Computed values

crystal	system	functional	remark	mean energy of formation per adsorbate from O2(g) at 8.0 per nm² [eV]
an adlayer of atomic O on Mo/Si-terminated tetragonal MoSi2(110)	1.25 nm² cell	optB88-vdW//rev-vdW-DF2	not checked against measurements; lies above a mixture of thinner and denser layers in rev-vdW-DF2	-3.30